r2SCAN+rVV10 gives C12H8N2O4S3 (P-1, triclinic) a mean Bader charge (C) of 0.02 e, a mean Bader charge (H) of 0.10 e, a mean Bader charge (O) of -0.50 e, a mean Bader charge (N) of 0.32 e and a mean Bader charge (S) of 0.11 e.